Simulation summary

Compound & Symmetry & Case & Functional & Remark & Result \\
\hline
manganese(010) & Cmcm, #63 & 13.7 Å thick layer & optB88-vdW & doubtful: it includes the strain energy of another functional's geometry & surface energy γ 3.4 J m⁻² \\
Zn3TlInSe6 & R3 & - & WC & - & calculated bandgap 0.3 eV \\
CoAuCu4Sn6 & C2/m & - & PBEsol & - & bulk modulus 102 GPa \\
Bi4S5Se & C2/m & (010) surface, 6.1 Å film & HSE06 & - & EA 4.4 eV \\
lanthanum polonide & Fm-3m, #225 & - & PBEsol & - & average volume per atom 35 A^3/atom \\
pyrite-type tin dioxide & Pa-3, #205 & molybdenum incorporated on the tin sublattice, doped with 25% molybdenum & PBEsol & - & total spin magnetic moment of the cell 1.984 μB; largest atomic spin magnetic moment 1.145 μB \\
Y3ScBiTe3 & Amm2, #38 & - & PET-MAD-S 1.6 (machine-learned potential) & - & average volume per atom 29 A^3/atom \\
TiNbGe & P4/nmm & Mg substituting for Ti, 1 in 8 & PET-OMat-S (machine-learned potential) & - & ΔE_sub 1.5 eV \\
Ba2LaRuO6 & P-1, #2 & yttrium incorporated on the barium sublattice, 1 out of 6 & HISS & not the ground state & calculated gap between the highest occupied and lowest unoccupied levels 1.556 eV; total spin magnetic moment of the cell 8 μB \\
Ga2AlB2As5(11-20) & R3m, #160 & 3.7 Å thick layer & GAM & - & EA 3.7 eV \\
Mg6S5Se(010) & C2/m, #12 & 11.1 Å thick layer & SCAN+rVV10 & - & E_vac − E_VBM 5.3 eV \\
FeSi & Pm-3m & Sn substituting for Fe, 12.5% Sn & r2SCAN & - & DOS within ~0.4 eV of EF 0.478 states/eV per atom; spin polarization around the Fermi energy 20.55 %; total spin magnetic moment of the cell 5.92 μB; largest atomic spin magnetic moment 1.242 μB \\
Fr2GeAs2 & C2/c & neutral Ge interstitial, 30-atom cell, from the pure elements & mBEEF & doubtful: it includes the strain energy of another functional's geometry & energy of formation 2.0 eV \\
MgZnSiGeO6 & Cm, #8 & - & MACE-MPA-0 (machine-learned potential) & - & average volume per atom 9 A^3/atom \\
Hf6CN & P-31c, #163 & chlorine incorporated on the carbon sublattice, doped with 25% chlorine & MS-B86bl & - & DOS within ~0.4 eV of EF 0.621 states/eV per atom \\
Co3Ag4Cu5 & P3m1, #156 & cadmium incorporated on the copper sublattice (site 2 of 5), doped with 20% cadmium & r2SCAN & - & DOS within ~0.4 eV of EF 0.470 states/eV per atom; spin polarization around the Fermi energy -46.01 %; largest atomic spin magnetic moment 2.062 μB \\
Ga2AlAs3 & Cc, #9 & - & HSE06 & - & calculated bandgap 1.7 eV \\
orthorhombic copper germanium selenide & Imm2, #44 & nitrogen incorporated on the selenium sublattice (next to 2 Cu and 2 Ge), 1 out of 15 & r2SCAN & - & DOS within ~0.4 eV of EF 0.265 states/eV per atom \\
BaCuAs & P213, #198 & calcium incorporated on the barium sublattice, 1 out of 16 & PBEsol & - & ΔE_sub 0.3 eV \\
arsenic triselenide & - & bromine incorporated on the selenium sublattice (3-fold site) in a sheet, 1 out of 27 & HSE06 & doubtful: it includes the strain energy of another functional's geometry & ΔE_sub -0.2 eV \\
CrSeBr & P3m1 & sheet, 3 layers & r²SCAN+rVV10 & - & magnetic moment 1.0 μ_B/atom \\
Ti2Mo2SSe7 & P3m1 & neutral Ti vacancy (site 2 of 2), 36-atom cell, from the pure elements & PET-OMAD-S (machine-learned potential) & doubtful: it includes the strain energy of another functional's geometry & energy of formation 4.2 eV \\
MgCdSe2 & I-42d & - & HSE06 & - & bulk modulus 49 GPa \\
Sc4Pd2AuGa & R-3m, #166 & - & PBEsol & - & DOS within ~0.2 eV of EF 0.684 states/eV per atom; isotropic shear modulus μ (Hill approximation) 38.72 GPa; Hill-averaged Young's modulus 104.1 GPa; stiffness matrix element C11 171.5 GPa; stiffness matrix element C12 88.89 GPa; stiffness matrix element C13 77.89 GPa \\